Computed values

Compound & Space group & Functional & Result \\
\hline
Ni$_2$LaB & No. 180 & r²SCAN & average La Bader charge 1.39 e; average Ni Bader charge -0.39 e; average B Bader charge -0.60 e \\
NiMgY & No. 12 & r²SCAN & minimum Ni–Ni interatomic distance 2.43 Å; first-neighbor distance r(Mg–Ni) 2.68 Å; first-neighbor distance r(Y–Ni) 2.86 Å \\